{"formula": "the reaction Zn(C2H5)2(g) + 1/2 [RhCl(CO)2]2(g) → Rh(s) + Zn(C2H5)Cl(g) + 1/2 C2H4(g) + 1/2 C2H6(g) + 2 CO(g)", "xc": "ωB97M-V with measured sublimation enthalpies", "remark": "this method missed its lab check", "reaction enthalpy at 298 K [eV]": -0.44}